We ran WC on a (010)-oriented film of IrCo (thickness ≈ 8 Å, indexed as {0001} in the underlying hexagonal cell, Pt substituted for the outermost Co) and found that its DOS within ~0.2 eV of E$_{F}$ is 1.285 states/eV per atom, its spin polarization P close to the Fermi level is -3.14 % and its largest single-site spin moment (m$_{max}$) is 1.217 μ_B.

When the point defect $\mathrm{Vac_{S}}^{0}$ in Cs$_{2}$Cu$_{2}$SSe (space group Amm2, No. 38) (vs. pure elements, 36 atoms/cell) is calculated with r2SCAN+rVV10, the energy of formation is 3.91 eV.

We ran r2SCAN+D3(BJ) on Sb$_{2}$SSe$_{2}$ (space group R3m, No. 160) and found that its hole effective mass (harmonic mean over directions) is 0.658 m₀.

When MgSc3Pd12 (space group P4/mmm) is calculated with r2SCAN, the unit cell dimension a is 3.965 angstrom and the unit-cell edge length c is 15.85 angstrom.

When HfZr$_{7}$N$_{8}$ (space group P$\bar{6}$m2, No. 187) is calculated with MACE-MPA-0 (machine-learned potential), the bulk modulus K is 233 GPa.

We ran r2SCAN on the point defect $\mathrm{Vac_{S}}^{0}$ (next to 4 Mo) in Chevrel-phase YMo$_{6}$S$_{8}$ (space group R$\bar{3}$, No. 148) (vs. pure elements, 30 atoms/cell) and found that its energy of formation is 3.67 eV.

When the point defect $\mathrm{Vac_{As}}^{0}$ (site 1 of 3) in In$_{5}$AlAs$_{6}$ (space group P31m, No. 157) (vs. pure elements, 36 atoms/cell) is calculated with r2SCAN (remark: doubtful), the energy of formation is 3.09 eV.

We ran MACE-MPA-0 (machine-learned potential) on InAu$_{2}$SbBi$_{2}$ (space group Cm, No. 8) and found that its average volume per atom is 27.8 Å^3/atom.